Formula & Case & Functional & Remark & Result \\
\hline
WF$_{6}$ (solid) & molecular crystal, orthorhombic, sp. gr. Pnma, 4 f.u. per unit cell & PBE0-D4//rev-vdW-DF2 & the same calculation in rev-vdW-DF2 missed its lab check on differences between like compounds; melting and decomposition are ignored; the volume may be wrong, to judge by measurements & log₁₀[p$_{vap}$(-150 °C)/Pa] -2.9; log₁₀[p$_{vap}$(-100 °C)/Pa] 1.8; log₁₀[p$_{vap}$(-50 °C)/Pa] 4.4; log₁₀[p$_{vap}$(25 °C)/Pa] 6.6; sublimation point at 1 Torr 178 K \\
surface reaction CH$_{2}$C(CH$_{2}$)NH* → CH$_{2}$C(CH$_{2}$)N* + H* on the Ni-terminated δ-Ni$_{2}$Si(100) surface (axes b < a < c) & - & harmonic transition-state theory on rev-vdW-DF2 & this method missed its lab check on barriers & base-10 logarithm of the forward reaction rate constant in s⁻¹ at 200 °C 3.0; base-10 logarithm of the forward reaction rate constant in s⁻¹ at 300 °C 4.7; base-10 logarithm of the forward reaction rate constant in s⁻¹ at 400 °C 5.9; log10 of the reverse reaction rate per site in s⁻¹ at unit coverages and 300 °C 5.2 \\